Calculated properties

Within harmonic transition-state theory on optB88-vdW//rev-vdW-DF2, the elementary step CH3C(CH2)NC(CH2)NC(CH3)CH3* → CH3C(CH2)NC(CH2)NC(CH2)CH3* + H* on the Al/Cu-terminated η2-CuAl(001) surface, with cell axes ordered b < c < a (remark: the same calculation in rev-vdW-DF2 missed its lab check on barriers) is found to have a log10 of the forward rate coefficient in s⁻¹ at 200 °C of 3.9, a log10 of the forward rate coefficient in s⁻¹ at 300 °C of 5.6, a log10 of the forward rate coefficient in s⁻¹ at 400 °C of 6.9 and a log10 k_b (s⁻¹ per site, unit coverages) at 300 °C of 4.2.
Within harmonic transition-state theory on RPBE//rev-vdW-DF2, HCOOH(a) → HCO(a) + OH(a) on iodine-precovered molybdenum (321) at 5.4 I nm⁻² (supercell area of 1.11 nm²) (remark: the layer rearranges into a higher form than its reference, and a lower one may exist; the reactant is unbound in this method, so this means little) is found to have a log10 of the forward rate coefficient in s⁻¹ at 200 °C of 8.0, a log10 of the forward rate coefficient in s⁻¹ at 300 °C of 8.9 and a log10 of the forward rate coefficient in s⁻¹ at 400 °C of 9.5.
the reaction Ru(Cp)* + O* → Ru* + cyclo[CH(O)CHCHCHCH]* on Ru(10-15) was studied in harmonic transition-state theory on rev-vdW-DF2 (remark: this method missed its lab check on barriers; an adsorbate's ring lies on the surface, and has nearly left its metal; the saddle is only one stage's, and another may be higher; the barrier may be far too high, as the path may not begin at the reactant's lowest pose; DFT didn't follow the whole path), where its log₁₀(k_1/s⁻¹), forward step, per site with θ = 1 for each adsorbed reactant, T = 200 °C equals -12.3, its log₁₀(k_1/s⁻¹), forward step, per site with θ = 1 for each adsorbed reactant, T = 300 °C equals -7.9 and its log₁₀(k_1/s⁻¹), forward step, per site with θ = 1 for each adsorbed reactant, T = 400 °C equals -4.8.
the surface reaction AlI3(ads) → AlI2(ads) + I(ads) on Al/Rh-terminated RhAl(110) initially covered with 11.9 F adatoms per nm² (supercell area of 1.01 nm²) was studied in harmonic transition-state theory on optB88-vdW//rev-vdW-DF2 (remark: the same calculation in rev-vdW-DF2 missed its lab check on clean surfaces' barriers; the surface itself rearranges; the layer rearranges into a lower form than its reference; an adsorbed state may be short-lived; it may split as it lands; the layer has a lower arrangement that the search missed; the saddle has no imaginary mode on a rigid slab; counts from the reactant's rearranged layer; may include a further rebuilding of the surface; may be too fast, as any rise to the separated fragments isn't counted), where its log10 of the forward rate coefficient in s⁻¹ at 200 °C equals 11.6, its log10 of the forward rate coefficient in s⁻¹ at 300 °C equals 11.7 and its log10 of the forward rate coefficient in s⁻¹ at 400 °C equals 11.8.
the reaction SiCl2F* → SiClF* + Cl* on Si-terminated Mo5Si3(110) was studied in harmonic transition-state theory on r2SCAN+rVV10//rev-vdW-DF2 (remark: the same calculation in rev-vdW-DF2 missed its lab check on barriers), where its log10 of the forward rate coefficient in s⁻¹ at 200 °C equals 9.5, its log10 of the forward rate coefficient in s⁻¹ at 300 °C equals 10.1, its log10 of the forward rate coefficient in s⁻¹ at 400 °C equals 10.5 and its log10 k_b (s⁻¹ per site, unit coverages) at 300 °C equals 3.4.
the reaction Ir(C2H4)2(Cp)* → Ir(cyclo[CCHCHCHCH])(C2H4)2* + H* on Ir(111) was studied in harmonic transition-state theory on optB88-vdW//rev-vdW-DF2 (remark: the same calculation in rev-vdW-DF2 missed its lab check on barriers; the barrier may be too low, as DFT didn't follow the whole path; no saddle, as the path falls straight to the products), where its log10 of the forward rate coefficient in s⁻¹ at 200 °C equals 11.7, its log10 of the forward rate coefficient in s⁻¹ at 300 °C equals 12.0 and its log10 of the forward rate coefficient in s⁻¹ at 400 °C equals 12.1.
Within harmonic transition-state theory on rev-vdW-DF2, the reaction Co(acac)2* → Co(acac)* + acac* on Co/Si-terminated CoSi(100) precovered with 20.5 Co per nm² (1.56 nm² cell, acac: acetylacetonate) (remark: this method missed its lab check on clean surfaces' barriers; only an estimate, as no saddle converged; may be too fast, as any rise to the separated fragments isn't counted) is found to have a log10 of the forward rate coefficient in s⁻¹ at 200 °C of 0.9, a log10 of the forward rate coefficient in s⁻¹ at 300 °C of 3.0, a log10 of the forward rate coefficient in s⁻¹ at 400 °C of 4.4 and a log10 of the reactive sticking coefficient at 300 °C of 0.0.
Within harmonic transition-state theory on rev-vdW-DF2, the reaction Al(CH3)2(Cp)* → Al(CH3)2* + (Cp)* on Al-terminated NiAl(100) (remark: this method missed its lab check on barriers; an adsorbate's ring lies on the surface, and has nearly left its metal; no saddle was found on the path) is found to have a log10 of the forward rate coefficient in s⁻¹ at 200 °C of 12.4, a log10 of the forward rate coefficient in s⁻¹ at 300 °C of 12.9 and a log10 of the forward rate coefficient in s⁻¹ at 400 °C of 13.1.
the reaction Ru(CO)4* → Ru(CO)3* + CO* on Ru/Si-terminated CsCl-type RuSi(110) precovered with 6.2 CH3 per nm² (0.97 nm² cell) was studied in harmonic transition-state theory on r2SCAN+rVV10//rev-vdW-DF2 (remark: the same calculation in rev-vdW-DF2 missed its lab check on clean surfaces' barriers; the surface itself rearranges; an adsorbed state may be short-lived; the layer rearranges into a higher form than its reference, and a lower one may exist; no saddle, as the path falls straight to the products; may be too fast, as any rise to the separated fragments isn't counted), where its log10 of the forward rate coefficient in s⁻¹ at 200 °C equals 13.0, its log10 of the forward rate coefficient in s⁻¹ at 300 °C equals 13.1 and its log10 of the forward rate coefficient in s⁻¹ at 400 °C equals 13.1.
the reaction Ru(C6H6)(chd)* → Ru(cyclo[CH2CHCHCHCHCH])(C6H6)* + H* on Al-terminated RuAl(100) precovered with 1.2 chd per nm² (1.61 nm² cell, chd: 1,3-cyclohexadiene) was studied in harmonic transition-state theory on rev-vdW-DF2 (remark: this method missed its lab check on clean surfaces' barriers; may be too fast, as any rise to the separated fragments isn't counted), where its log10 of the forward rate coefficient in s⁻¹ at 200 °C equals -0.4, its log10 of the forward rate coefficient in s⁻¹ at 300 °C equals 1.8, its log10 of the forward rate coefficient in s⁻¹ at 400 °C equals 3.4 and its decadic logarithm of the reactive sticking coefficient at 300 °C in the absence of blocking by the layer equals -9.0.
the decomposition of C2H6* into C2H5* and H* over the Mo/Si-terminated (110) facet of MoSi2 in its tetragonal phase was studied in harmonic transition-state theory on r2SCAN+rVV10//rev-vdW-DF2 (remark: the same calculation in rev-vdW-DF2 missed its lab check on barriers), where its log10 of the forward rate coefficient in s⁻¹ at 200 °C equals 2.5, its log10 of the forward rate coefficient in s⁻¹ at 300 °C equals 4.2, its log10 of the forward rate coefficient in s⁻¹ at 400 °C equals 5.4, its log10 k_b (s⁻¹ per site, unit coverages) at 300 °C equals 8.8 and its log10 of the reactive sticking coefficient at 300 °C equals -7.1.
Within harmonic transition-state theory on rev-vdW-DF2, decomposition of adsorbed CCHCHC to adsorbed CHCHC and adsorbed atomic carbon on the Rh(100) surface (remark: this method missed its lab check on barriers) is found to have a log10 of the forward rate coefficient in s⁻¹ at 200 °C of -0.6, a log10 of the forward rate coefficient in s⁻¹ at 300 °C of 1.8, a log10 of the forward rate coefficient in s⁻¹ at 400 °C of 3.5 and a log10 k_b (s⁻¹ per site, unit coverages) at 300 °C of 1.9.
Within harmonic transition-state theory on optB88-vdW//rev-vdW-DF2, the reaction Ni(EtCp)2* → Ni(EtCp)* + (EtCp)* on Ni/Si-terminated NiSi(111) precovered with 5.2 Cl per nm² (supercell area of 1.54 nm²) (remark: the same calculation in rev-vdW-DF2 missed its lab check on clean surfaces' barriers; the layer rearranges into a higher form than its reference, and a lower one may exist; the search may have missed a lower arrangement of the layer; a lower path may have been missed; DFT didn't follow the whole path; the saddle is mainly another motion than the bond's breaking; may be too fast, as any rise to the separated fragments isn't counted) is found to have a log10 of the forward rate coefficient in s⁻¹ at 200 °C of 0.7, a log10 of the forward rate coefficient in s⁻¹ at 300 °C of 2.7 and a log10 of the forward rate coefficient in s⁻¹ at 400 °C of 4.1.
Within harmonic transition-state theory on r2SCAN+rVV10//rev-vdW-DF2, the elementary step Pt(CH3)(cod)(ads) → Pt(CH3)(ads) + cod(ads) on Pt(111) (cod: 1,5-cyclooctadiene) (remark: the same calculation in rev-vdW-DF2 missed its lab check on barriers) is found to have a log10 of the forward rate coefficient in s⁻¹ at 200 °C of 8.1, a log10 of the forward rate coefficient in s⁻¹ at 300 °C of 9.0, a log10 of the forward rate coefficient in s⁻¹ at 400 °C of 9.7 and a log10 k_b (s⁻¹ per site, unit coverages) at 300 °C of 7.1.
Within harmonic transition-state theory on r2SCAN+rVV10//rev-vdW-DF2, the elementary step SiCl₂CH₃* → SiClCH₃* + Cl* at the Si/Ti-terminated (0001) surface of Ti₅Si₃ (remark: the same calculation in rev-vdW-DF2 missed its lab check on barriers; run without spin, with rev-vdW-DF2's change with spin added; the program warned about an electronic state; no saddle was found on the path) is found to have a log10 of the forward rate coefficient in s⁻¹ at 200 °C of 6.1, a log10 of the forward rate coefficient in s⁻¹ at 300 °C of 7.6, a log10 of the forward rate coefficient in s⁻¹ at 400 °C of 8.6 and a log10 k_b (s⁻¹ per site, unit coverages) at 300 °C of -2.7.
the reaction Cu(P(CH3)3)(Cp)* → Cu(Cp)* + P(CH3)3* on Al-terminated θ-CuAl2(001) precovered with 16.4 H per nm² (supercell area of 1.83 nm²) was studied in harmonic transition-state theory on RPBE//rev-vdW-DF2 (remark: the surface itself rearranges; the layer rearranges into a higher form than its reference, and a lower one may exist; may include a further rebuilding of the surface; may be too fast, as any rise to the separated fragments isn't counted; the reactant is unbound in this method, so this means little), where its log10 of the forward rate coefficient in s⁻¹ at 200 °C equals 8.4, its log10 of the forward rate coefficient in s⁻¹ at 300 °C equals 9.2 and its log10 of the forward rate coefficient in s⁻¹ at 400 °C equals 9.7.